Simulation summary

[r2SCAN with the RPA's correction] MgPt7 [Fm-3m, no. 225], neutral platinum monovacancy (VPt): energy of a vacancy of Pt with the RPA's correction = 1.42 eV